Computed values

* wolframite-type scandium orthotantalate (P2/c): PBEsol (remark: doubtful) electron effective mass 1.77 m_e
* orthorhombic dicalcium germanate (Ama2), on the lattice of Sr2GeO4: r2SCAN electron effective mass 0.41 m_e